Computed values

Within r2SCAN+rVV10, the band of the O-H stretch of weakly hydrogen-bonded OH bonded to Si (the higher in wavenumber of 2 such; 2 modes per cell) at the reacting site before the step O-H* + Hf(MeCp)2Me(OMe) → O-Hf(MeCp)2Me* + MeOH on hydroxylated α-cristobalite SiO2(101) (single silanols, 4.9 OH/nm²) (1.6 nm² cell) (remark: such values missed their lab check in r2SCAN+rVV10; rough for a hydrogen-bonded group) is found to have an anharmonic frequency (Morse estimate) of 3582 1/cm.